Within r²SCAN, ZrNiAl3 (P21/m) is found to have an ε1 at 633 nm of 3.5 and an ε2 at 633 nm of 22.

Within r2SCAN+rVV10, BiHg2K2 (#71) is found to have an ε1 at 633 nm of 9.3 and an ε2 at 633 nm of 23.